First-principles data

Formula; Case; Method; Intrinsic atomic orbital partial charge on bismuth [e]; Average IAO charge per NH3 ligand [e]; Mean IAO charge of the aqua ligands [e]; net atomic charge of the most positive H from IAO population analysis [e]
[Bi(NH₃)₄(H₂O)₄]³⁺(aq); distorted dodecahedral, singlet; ωB97M-V/SMD//B3LYP-D4 with no outer waters; 1.67; 0.25; 0.08; 0.429